Computed values

crystal & symmetry & case & method & electron affinity [eV] \\
\hline
CaLaCrWO6 & #7 & (0 1 0) slab, terminated by 2 O, with Ca beneath, from the bulk band edges & HSE & 2.65 \\